We ran RPBE ΔSCF on r2SCAN+rVV10 geometries on a surface Si atom (bonded to 3 Co and 2 Si, and to C and W of the adsorbate; 0.1 Å below the adsorbate-free surface's top heavy atom) beside intact adsorbed W(CO)6 on CoSi2(111) (bare, Si-Co-Si termination) (adsorbed at a surface density of 0.91 × 10¹⁴ per cm²) (remark: its lab check passed, but had no case like this; partly dissociated, with a bond stretched by over 18%; at best metastable, as a reacted form is lower) and found that its Si 2p3/2 core-electron binding energy (CEBE) from EF on a scale anchored to one measured line is 99.43 eV and its binding energy offset of the silicon 2p3/2 photoemission peak from the substrate's own peak is -0.07 eV. When a Si atom (bonded to 2 H, and to O of the surface) of intact adsorbed SiH2 on amorphous SiO2 with 4.1 OH per nm² (coverage 0.69 per nm²) is calculated with r2SCAN ΔSCF on r2SCAN+rVV10 geometries (remark: its lab check passed, but had no case like this; one small patch, and a learned potential made the glass; the surface is metastable, as it has a lower form; at best metastable, as a reacted form is lower), the Si 2p3/2 XPS peak position on a binding-energy scale zeroed at the adsorbate-free surface's vacuum level and calibrated with one measured line is 106.16 eV, the binding energy offset of the silicon 2p3/2 photoemission peak from the substrate's own peak is -2.70 eV, the Si 2p3/2 XPS shift due to initial-state effects, measured from the substrate's own peak is -2.49 eV and the relaxation contribution to the Si 2p3/2 chemical shift with respect to the substrate peak is -0.21 eV. We ran PBEsol ΔSCF on r2SCAN+rVV10 geometries on a surface Si atom (bonded to 3 Si, and to F of the adsorbate; 0.6 Å below the adsorbate-free surface's top heavy atom) beside intact adsorbed CH3F on clean (100) surface of silicon with p(2×2) ordering of buckled dimers (adsorbed at a surface density of 0.85 × 10¹⁴ per cm²) and found that its Si 2p3/2 XPS peak position on a binding-energy scale zeroed at the adsorbate-free surface's vacuum level and calibrated with one measured line is 105.19 eV and its binding energy offset of the silicon 2p3/2 photoemission peak from the substrate's own peak is 0.85 eV. We ran HSE06 ΔSCF on r2SCAN+rVV10 geometries on a Si atom (bonded to O and 3 C) of gaseous ethoxytrimethylsilane (SiMe3(OEt)) (isolated molecule) and found that its Si 2p3/2 ionization potential (IP, relative to vacuum, aligned to one experimental line) is 106.27 eV and its Si 2p3/2 chemical shift referenced to the silicon atom bonded to 4 H in the free SiH4 molecule is -0.83 eV. We ran RPBE ΔSCF on r2SCAN+rVV10 geometries on a surface Si atom (bonded to Si and 3 Ni, and to 2 O of the adsorbate; 0.6 Å above the adsorbate-free surface's top heavy atom) beside reacted RuO4 (split into O3Ru (on Ni and Si) and O (on Si)) on clean NiSi(010) (Pnma setting, b the shortest axis) (adsorbed at a surface density of 0.89 × 10¹⁴ per cm²) (remark: its lab check passed, but had no case like this; the thin slab distorts; the surface is metastable, as it has a lower form; other products may be lower) and found that its Si 2p3/2 core-electron binding energy (CEBE) from EF on a scale anchored to one measured line is 100.78 eV and its binding energy offset of the silicon 2p3/2 photoemission peak from the substrate's own peak is 1.10 eV. When a Si atom (in C3H7Cl2Si; bonded to C and 2 Cl, and to O of the surface) of reacted Si(nPr)Cl3 (split into C3H7Cl2Si (on Hf and O) and Cl (on Hf)) on hydroxylated m-HfO2(-111) with terminal and bridging OH coverages of 2.3 and 2.3 nm⁻² (adsorbed at a surface density of 0.76 × 10¹⁴ per cm²) is calculated with PBEsol ΔSCF on r2SCAN+rVV10 geometries (remark: its lab check passed, but had no case like this; other products may be lower), the Si 2p3/2 XPS peak position on a binding-energy scale zeroed at the adsorbate-free surface's vacuum level and calibrated with one measured line is 107.19 eV. When a Si atom (in H4NSi; bonded to 2 H and N, and to N of the surface) of the adsorbed product of the step N-SiH2I* + NH3 → N-SiH2(NH2)* + HI (earlier: SiH2I2 binds at N-H and loses I as HI) on β-Si3N4(0001) with 6.0 NH2 and 6.0 NH per nm² (coverage 0.67 per nm²) is calculated with PBEsol ΔSCF on r2SCAN+rVV10 geometries (remark: its lab check passed, but had no case like this; the product may have lower forms), the Si 2p3/2 XPS peak position on a binding-energy scale zeroed at the adsorbate-free surface's vacuum level and calibrated with one measured line is 105.29 eV and the binding energy offset of the silicon 2p3/2 photoemission peak from the substrate's own peak is 0.74 eV. We ran RPBE ΔSCF on r2SCAN+rVV10 geometries on a Si atom (bonded to 2 Cl, and to O and Ru of the surface) of intact adsorbed SiCl2 on Ru(0001)-(2×2) with 0.25 ML of O in hcp sites (adsorbed at a surface density of 0.99 × 10¹⁴ per cm²) (remark: its lab check passed, but had no case like this; a bond of the surface opens) and found that its Si 2p3/2 core-electron binding energy (CEBE) from EF on a scale anchored to one measured line is 100.79 eV.